DFT results

| formula | symmetry | method | electron occupation of the 5d subshell per mercury atom | Hg 5d-band center vs. VBM (occupied states) [eV] | electron occupation of the 4d subshell per technetium atom | Tc 4d-band center vs. VBM (occupied states) [eV] | electron occupation of the 2p subshell per oxygen atom | O 2p-band center vs. VBM (occupied states) [eV] |
|---|---|---|---|---|---|---|---|---|
| NaHg2TcO4 | #119 | r2SCAN+rVV10 | 10 | -4.79 | 4.2 | -6.35 | 4.7 | -3.94 |